Simulation summary

AlTlFr₂F₆ [No. 225] | DFT-HSE06 | calculated band gap 6.74 eV